DFT results

At the DFT (r2SCAN) level, a V_O–H complex near the a-Al2O3/bixbyite In2O3(001) interface (in bixbyite In2O3, 4.7 Å from interface 1) (remark: one site in one model; the passivant doesn't stay bonded at the defect; its depth differs with its charge; the same calculation in HSE06 missed its lab check) shows a +3/+1 ionization level above the VBM of bixbyite In2O3 of 1.31 eV.